Calculations on trigonal GeBi4Te7 [P-3m1, #164] (-2% (0001) biaxial strain) with HSE06 yield a calculated smallest direct gap of 1.103 eV. Experiment gives unstrained GeBi4Te7 (P-3m1) a band gap of 0.22 eV (0 K).